DFT results

According to GGA-PBEsol, the (01-12) surface of Ba2LaAs2Cl [P-3m1] has a surface energy of 0.4 J/m^2. At the r²SCAN level, a (102)-oriented LaFeC2 surface [Amm2] shows a surface energy of 1.4 J/m^2. At the r²SCAN+rVV10 level, a (10-10)-oriented Mo2Tc surface [P-3m1] shows a surface energy of 3.3 J/m^2. According to r²SCAN, a (411)-oriented Mo4ReSi3 surface [I4/mcm] has a surface energy of 2.5 J/m^2. At the r²SCAN+rVV10 level, a (110)-oriented Cs2TlAs3P4 surface [Cmc21] shows a surface energy of 0.2 J/m^2. At the r²SCAN level, a (102)-oriented Ga4Al6BiSb7As2 surface [P1] shows a surface energy of 0.6 J/m^2. According to GGA-PBEsol, a (113)-oriented Ti2W3Mo5Re4 surface [P4/mmm] has a surface energy of 3.6 J/m^2. At the r²SCAN+rVV10 level, a (010)-oriented Ta3NbS8 surface [Imm2] shows a surface energy of 0.2 J/m^2. According to r²SCAN+rVV10, a (11-20)-oriented MgIn3Sb3Te surface [R3m] has a surface energy of 0.5 J/m^2. At the r²SCAN level, the (11-1) surface of Sr2YIrO6 [P21/c] (remark: perhaps lowered by a distortion) shows a surface energy of 1.3 J/m^2. At the r²SCAN level, a (001)-oriented CsSnSb surface [Pnma] shows a surface energy of 0.1 J/m^2. At the r²SCAN+rVV10 level, the (114) surface of Nd2Bi [I4/mmm] shows a surface energy of 1.0 J/m^2. According to r²SCAN, the (110) surface of CuAlS2 [Pna21] has a surface energy of 0.6 J/m^2. At the r²SCAN+rVV10 level, a (10-14)-oriented Sb4Se5S surface [R-3m] shows a surface energy of 0.4 J/m^2. According to r²SCAN+rVV10, a (10-10)-oriented CsK8Br surface [R3m] has a surface energy of 0.1 J/m^2. At the r²SCAN+rVV10 level, the (203) surface of Na2SnGeI3Br3 [P21/m] shows a surface energy of 0.2 J/m^2. According to r²SCAN, the (10-10) surface of Re2B [P63/mmc] has a surface energy of 3.2 J/m^2. At the GGA-PBEsol level, a (30-31)-oriented CaCuZn4 surface [P-6m2] shows a surface energy of 1.2 J/m^2. At the r²SCAN+rVV10 level, a (112)-oriented MgAgSb surface [I-4c2] (remark: may be polar) shows a surface energy of 0.8 J/m^2. At the r²SCAN level, a (130)-oriented TcOsGa2AlGe surface [C2] (remark: may be polar) shows a surface energy of 1.8 J/m^2. According to r²SCAN+rVV10, a (001)-oriented Ag2In2TeSe3 surface [C2] has a surface energy of 0.4 J/m^2. At the r²SCAN level, the (100) surface of Ti2PoO6 [Pbcn] shows a surface energy of 1.0 J/m^2. At the r²SCAN level, a (01-13)-oriented Li8Sb surface [P-3m1] shows a surface energy of 0.6 J/m^2. According to r²SCAN, the (130) surface of CsAlSe2 [C2/c] has a surface energy of 0.2 J/m^2. According to r²SCAN+rVV10, a (001)-oriented MgHf9Ga2Sb4 surface [I-42m] has a surface energy of 1.8 J/m^2. At the r²SCAN+rVV10 level, a (21-1)-oriented CuC2H6SeCl surface [P21/c] shows a surface energy of 0.2 J/m^2. According to r²SCAN+rVV10, a (20-23)-oriented K2Cu3Se3 surface [P63/mcm] has a surface energy of 0.3 J/m^2. According to r²SCAN, a (107)-oriented Mn4CuGa2 surface [I4/mmm] has a surface energy of 1.4 J/m^2. According to r²SCAN, a (100)-oriented RbSnBi surface [Pnma] has a surface energy of 0.2 J/m^2. At the r²SCAN level, a (010)-oriented NaGeTe2 surface [P2/m] shows a surface energy of 0.3 J/m^2. At the r²SCAN+rVV10 level, a (111)-oriented PbSe3 surface [P-421m] shows a surface energy of 0.4 J/m^2. According to r²SCAN, a (100)-oriented Sr2AlRhO6 surface [Fm-3m] has a surface energy of 1.4 J/m^2.